DFT results

At the PBEsol+DMFT level, a neutral In interstitial in CuIn4MnSe8 (R3m) (28-atom cell) shows a largest local d moment surviving at long times in the paramagnet of 4.360 μ_B and a largest instantaneous d-shell magnetic moment of 4.418 μ_B.
At the r²SCAN-L level, YPt$_{5}$Pd$_{2}$ intermetallic (Pbam) shows an electronic density of states near the Fermi level (within about 0.4 eV) of 1.049 states/eV per atom.
According to DFT (r2SCAN), the v$_{\mathrm{Pb}}$[0] defect in zirconium lead oxide Zr$_{6}$Pb$_{2}$O (P4/mnc) (36-atom cell, μ$_{i}$ = μ$_{i}$(pure element)) has an E$_{form}$ of 3.51 eV.
According to rVV10, a freestanding sheet of Ga3TeSeS (Cm) (2-layer-thick film) has a cleaving energy of 0.32 J/m2.
According to DFT (LDA), a neutral Pb-on-Te antisite in Pb3SnSe3Te (P4mm) (32-atom cell, from the pure elements) (remark: doubtful: it includes the strain energy of another functional's geometry) has an E$_{form}$ of 1.53 eV.
According to hybrid DFT (HSE06), Sc$_{2}$GeTe (R3m) (remark: doubtful: it includes the strain energy of another functional's geometry) has a heat of formation of -1.11 eV atom⁻¹.
According to DFT (r2SCAN), the rubidium nickel bromide Rb$_{2}$NiBr$_{5}$ (I4mm) has a heat of formation of -1.36 eV atom⁻¹.
At the DFT (r2SCAN) level, a neutral Br monovacancy in Cs2NaAsBr6 (Fm-3m) (periodic cell with 30 atoms) shows an average outward displacement of the defect's nearest neighbors of -0.113 Å and a maximum change in position of a host atom of 0.326 Å.